{"compound": "α-CdSO4", "system": "T = 300 K", "method": "r2SCAN meta-GGA", "lattice thermal conductivity (a) [W/(m K)]": 1.7, "lattice thermal conductivity (b) [W/(m K)]": 1.6, "lattice thermal conductivity (c) [W/(m K)]": 1.6}
{"compound": "GaPO3S", "space_group": "P1", "system": "T = 300 K", "method": "r2SCAN meta-GGA", "lattice thermal conductivity (a) [W/(m K)]": 7.6, "lattice thermal conductivity (b) [W/(m K)]": 8.8, "lattice thermal conductivity (c) [W/(m K)]": 10}
{"compound": "Y3VO5(OH)3", "space_group": "P21/m", "system": "at 300 K", "method": "r²SCAN+U", "lattice thermal conductivity (a) [W/(m K)]": 4.7, "lattice thermal conductivity (b) [W/(m K)]": 2.9, "lattice thermal conductivity (c) [W/(m K)]": 4.2}
{"compound": "Rh2S3O12", "space_group": "R-3", "system": "T = 300 K", "method": "r2SCAN meta-GGA", "lattice thermal conductivity (a) [W/(m K)]": 2.6, "lattice thermal conductivity (b) [W/(m K)]": 2.6, "lattice thermal conductivity (c) [W/(m K)]": 2.7}
{"compound": "NaBC4O8", "space_group": "Cmcm", "system": "T = 300 K", "method": "r2SCAN meta-GGA", "lattice thermal conductivity (a) [W/(m K)]": 1.3, "lattice thermal conductivity (c) [W/(m K)]": 1.5}
{"compound": "ekanite (ThCa2Si8O20)", "system": "T = 300 K", "method": "r2SCAN meta-GGA", "lattice thermal conductivity [W/(m K)]": 1.6, "isotopically pure lattice thermal conductivity [W/(m K)]": 1.6, "lattice thermal conductivity in 100 nm grains [W/(m K)]": 1.6, "lattice thermal diffusivity [mm²/s]": 0.83, "heat capacity weighted anharmonic linewidth percent of frequency": 3.6}
{"compound": "Ca3CoC3N3", "space_group": "P63/m", "system": "T = 300 K", "method": "r2SCAN meta-GGA", "lattice thermal conductivity (c) [W/(m K)]": 4.0}
{"compound": "CaMg3(CO3)4", "space_group": "R32", "system": "at 300 K", "method": "r2SCAN meta-GGA", "lattice thermal conductivity [W/(m K)]": 4.4, "isotopically pure lattice thermal conductivity [W/(m K)]": 4.4, "lattice thermal conductivity in 100 nm grains [W/(m K)]": 3.7, "lattice thermal diffusivity [mm²/s]": 1.8, "heat capacity weighted anharmonic linewidth percent of frequency": 1.8}
{"compound": "BaMo2O2(P2O7)2", "space_group": "P21/c", "system": "at 300 K", "method": "r²SCAN+U", "lattice thermal conductivity [W/(m K)]": 1.3, "isotopically pure lattice thermal conductivity [W/(m K)]": 1.3, "lattice thermal conductivity in 100 nm grains [W/(m K)]": 1.2, "lattice thermal diffusivity [mm²/s]": 0.66, "heat capacity weighted anharmonic linewidth percent of frequency": 2.3}
{"compound": "BaCaC2O6", "space_group": "P21/m", "system": "T = 300 K", "method": "r2SCAN meta-GGA", "lattice thermal conductivity (a) [W/(m K)]": 1.5, "lattice thermal conductivity (b) [W/(m K)]": 1.8, "lattice thermal conductivity (c) [W/(m K)]": 1.2}
{"compound": "KNiAl2(PO4)3·2H2O", "space_group": "C2/c", "system": "T = 300 K", "method": "r²SCAN+U", "lattice thermal conductivity (a) [W/(m K)]": 1.8, "lattice thermal conductivity (b) [W/(m K)]": 1.6}
{"compound": "BIBO (BiB3O6)", "system": "T = 300 K", "method": "r2SCAN meta-GGA", "lattice thermal conductivity (a) [W/(m K)]": 9.5, "lattice thermal conductivity (b) [W/(m K)]": 3.7, "lattice thermal conductivity (c) [W/(m K)]": 4.3}
{"compound": "chantalite (CaAl2SiO8H4)", "system": "T = 300 K", "method": "r2SCAN meta-GGA", "lattice thermal conductivity (c) [W/(m K)]": 5.1}
{"compound": "AgPdS2O8", "space_group": "C2/m", "system": "T = 300 K", "method": "r2SCAN meta-GGA", "lattice thermal conductivity (a) [W/(m K)]": 1.3, "lattice thermal conductivity (b) [W/(m K)]": 3.0, "lattice thermal conductivity (c) [W/(m K)]": 1.1}
{"compound": "Ca2Mg(CO3)3", "space_group": "P31c", "system": "at 300 K", "method": "r2SCAN meta-GGA", "lattice thermal conductivity [W/(m K)]": 2.8, "isotopically pure lattice thermal conductivity [W/(m K)]": 2.8, "lattice thermal conductivity in 100 nm grains [W/(m K)]": 2.4, "lattice thermal diffusivity [mm²/s]": 1.2, "heat capacity weighted anharmonic linewidth percent of frequency": 2.5}
{"compound": "NaZn(CO3)(OH)", "space_group": "Pc", "system": "T = 300 K", "method": "r2SCAN meta-GGA", "lattice thermal conductivity (a) [W/(m K)]": 2.4}
{"compound": "Cu6CrO8", "space_group": "Pm-3", "system": "at 600 K", "method": "r²SCAN+U", "lattice thermal conductivity [W/(m K)]": 6.8, "isotopically pure lattice thermal conductivity [W/(m K)]": 6.9, "lattice thermal conductivity in 100 nm grains [W/(m K)]": 5.2, "lattice thermal diffusivity [mm²/s]": 1.9, "isochoric heat capacity [MJ/(m³ K)]": 3.70, "heat capacity weighted anharmonic linewidth percent of frequency": 5.7}
{"compound": "NiCaP4O12", "space_group": "C2/c", "system": "T = 300 K", "method": "r²SCAN+U", "lattice thermal conductivity [W/(m K)]": 2.3, "isotopically pure lattice thermal conductivity [W/(m K)]": 2.3, "lattice thermal conductivity in 100 nm grains [W/(m K)]": 1.8, "lattice thermal diffusivity [mm²/s]": 1.1, "heat capacity weighted anharmonic linewidth percent of frequency": 2.0}
{"compound": "MgS2O6F2", "space_group": "P-3", "system": "at 300 K", "method": "r²SCAN+rVV10", "lattice thermal conductivity (a) [W/(m K)]": 3.1, "lattice thermal conductivity (b) [W/(m K)]": 3.1, "lattice thermal conductivity (c) [W/(m K)]": 0.95}
{"compound": "Cs2UO2Cl4", "space_group": "C2/m", "system": "at 300 K", "method": "r²SCAN+rVV10", "lattice thermal conductivity [W/(m K)]": 0.56, "lattice thermal conductivity in 100 nm grains [W/(m K)]": 0.49, "lattice thermal diffusivity [mm²/s]": 0.42, "heat capacity weighted anharmonic linewidth percent of frequency": 4.9}
{"compound": "MgUB2O7", "space_group": "Pbcm", "system": "at 600 K", "method": "r2SCAN meta-GGA", "lattice thermal conductivity (a) [W/(m K)]": 2.4, "lattice thermal conductivity (b) [W/(m K)]": 1.9, "lattice thermal conductivity (c) [W/(m K)]": 1.6}
{"compound": "ytterbium gallium garnet (Ga5Yb3O12)", "system": "T = 300 K", "method": "r2SCAN meta-GGA", "lattice thermal conductivity [W/(m K)]": 6.8, "lattice thermal conductivity in 100 nm grains [W/(m K)]": 3.3, "lattice thermal diffusivity [mm²/s]": 2.4, "tunnelling percent of conductivity": 15, "experiment": "thermal conductivity 6.5 W/(m K) (garnet, single crystal, 300 K)"}
{"compound": "CaB2S4", "space_group": "Pbcn", "system": "T = 300 K", "method": "r2SCAN meta-GGA", "lattice thermal conductivity [W/(m K)]": 1.6, "isotopically pure lattice thermal conductivity [W/(m K)]": 1.7, "lattice thermal conductivity in 100 nm grains [W/(m K)]": 1.6, "lattice thermal diffusivity [mm²/s]": 1.1, "heat capacity weighted anharmonic linewidth percent of frequency": 4.6}
{"compound": "CaNi3C4O12", "space_group": "R32", "system": "T = 300 K", "method": "r²SCAN+U", "lattice thermal conductivity (c) [W/(m K)]": 3.8}
{"compound": "TiGeO4", "space_group": "P21/c", "system": "T = 300 K", "method": "r2SCAN meta-GGA", "lattice thermal conductivity [W/(m K)]": 6.0, "isotopically pure lattice thermal conductivity [W/(m K)]": 6.1, "lattice thermal conductivity in 100 nm grains [W/(m K)]": 5.3, "lattice thermal diffusivity [mm²/s]": 2.0, "heat capacity weighted anharmonic linewidth percent of frequency": 4.6}
{"compound": "Sc2H3P3O9", "space_group": "P63/m", "system": "T = 300 K", "method": "r2SCAN meta-GGA", "lattice thermal conductivity [W/(m K)]": 2.4, "isotopically pure lattice thermal conductivity [W/(m K)]": 2.4, "lattice thermal conductivity in 100 nm grains [W/(m K)]": 1.9, "lattice thermal diffusivity [mm²/s]": 1.4, "heat capacity weighted anharmonic linewidth percent of frequency": 2.7}
{"compound": "MgCN2", "space_group": "I-42d", "system": "T = 300 K", "method": "r2SCAN meta-GGA", "lattice thermal conductivity (a) [W/(m K)]": 4.5, "lattice thermal conductivity (b) [W/(m K)]": 4.5, "lattice thermal conductivity (c) [W/(m K)]": 8.4}
{"compound": "FeS2O6", "space_group": "P-1", "system": "T = 300 K", "method": "r²SCAN+U", "lattice thermal conductivity (a) [W/(m K)]": 3.2, "lattice thermal conductivity (b) [W/(m K)]": 2.2, "lattice thermal conductivity (c) [W/(m K)]": 2.3}
{"compound": "Sn3WP6O24", "space_group": "R3", "system": "T = 300 K", "method": "r2SCAN meta-GGA", "lattice thermal conductivity [W/(m K)]": 1.3, "isotopically pure lattice thermal conductivity [W/(m K)]": 1.3, "lattice thermal conductivity in 100 nm grains [W/(m K)]": 1.2, "lattice thermal diffusivity [mm²/s]": 0.68, "heat capacity weighted anharmonic linewidth percent of frequency": 2.6}
{"compound": "SrZr4As6O24", "space_group": "R-3", "system": "T = 300 K", "method": "r2SCAN meta-GGA", "lattice thermal conductivity [W/(m K)]": 1.0, "isotopically pure lattice thermal conductivity [W/(m K)]": 1.0, "lattice thermal conductivity in 100 nm grains [W/(m K)]": 1.0, "lattice thermal diffusivity [mm²/s]": 0.56, "heat capacity weighted anharmonic linewidth percent of frequency": 4.4}
{"compound": "MnRb2H5", "space_group": "P4/mmm", "system": "T = 300 K", "method": "r2SCAN meta-GGA", "lattice thermal conductivity [W/(m K)]": 2.5, "isotopically pure lattice thermal conductivity [W/(m K)]": 2.5, "lattice thermal conductivity in 100 nm grains [W/(m K)]": 1.9, "lattice thermal diffusivity [mm²/s]": 1.9}
{"compound": "Na2S2O8", "space_group": "P-1", "system": "at 300 K", "method": "r2SCAN meta-GGA", "lattice thermal conductivity (a) [W/(m K)]": 1.4, "lattice thermal conductivity (b) [W/(m K)]": 1.5}